Calculated properties

With GGA-PBEsol, we obtain for the (1 0 0) surface of EuGa$_{4}$ in I4/mmm, #139 (film thickness 4.3 Å) a surface energy of 0.90 J/m².